First-principles data

Crystal	Symmetry	Theory	Remark	Result	experimental value
tetragonal Fe2NaSi2	I4/mmm	r²SCAN	-	density 4.33 g/cm^3; energy relative to competing phases 202 meV/atom; atomisation energy per atom 3.97 eV/atom; electronic density of states at the Fermi level N(EF) 0.43 per eV per atom	-
cubic ordered Ga0.25Al0.75Sb	P-43m	r²SCAN+rVV10	-	elastic shear modulus 33 GPa; Young's modulus E 82 GPa	-
tetragonal FOY	P4/nmm	r²SCAN	-	density 5.14 g/cm^3; energy relative to competing phases 17 meV/atom; atomisation energy per atom 6.81 eV/atom	FOY (phase not stated): density 5.18 g/cm³
tetragonal O8SiZr3	I-42m	r²SCAN with the gap of HSE06, with independent particles	-	largest principal refractive index in the long-wavelength limit 2.07; single-oscillator energy E0 10.3 eV	-
orthorhombic Cu2SnTh2(0 4 1) surface	Cmmm	r²SCAN	-	electron work function 3.36 eV	-
trigonal CaN2Zn2	P-3m1	G₀W₀@r²SCAN	-	Nv*K* (holes, G_0W_0) 2.4; G0W0 hole effective mass along the lightest direction 0.68 m_e; one-shot GW effective mass of holes in the heaviest direction 1.31 m_e; assured G₀W₀ valence-band complexity factor 2.4; assured hole DOS mass mdh from single-shot GW 1.46 m_e	-
orthorhombic Ba2Cu3O5	Cmmm	HSE	without scattering by spins	a-axis lattice thermal conductivity at 300 K (BTE, HSE06) 6.73 W/m-K; lattice thermal conductivity κb at 300 K from HSE06 BTE calculations 5.07 W/m-K; component of the lattice thermal conductivity tensor along c at 300 K (DFT-HSE06, BTE) 3.15 W/m-K; Tr(κL)/3 of the isotope-pure crystal at 300 K from the phonon Boltzmann equation with HSE06 5.00 W/m-K; lattice thermal conductivity along the most conductive direction at 300 K from the Boltzmann transport equation with HSE06 6.73 W/m-K	-
AlS	R3m	r²SCAN+rVV10	-	cell volume per atom 21.8 Å³/atom	-
cubic Hf3MgN4	Pm-3m	Eliashberg theory (on r²SCAN's linear response, with PBEsol's spin-orbit correction)	-	γ (r2SCAN, with SOC correction if any) 4.12 mJ/(mol K²); anisotropic Eliashberg Tc (r2SCAN, with any spin-orbit correction) 2.5 K; EPC constant λ 0.52; isotropic Eliashberg Tc 2.5 K; intrinsic London penetration depth from r²SCAN, with any correction for spin-orbit coupling 36 nm; clean-limit coherence length (r2SCAN, with any SOC correction) 426 nm	-
orthorhombic Ag2SeSiTe2(1 0 1) surface	Cmc21	r²SCAN+rVV10	-	surface energy γ 0.35 J m-2	-
orthorhombic CaNb2O4	Pbcn	HSE	-	calculated energy gap 2.20 eV	-
anti-CdI2-type OTi2	P-3m1	r²SCAN+D4	-	cell volume per atom 12.0 Å³/atom	-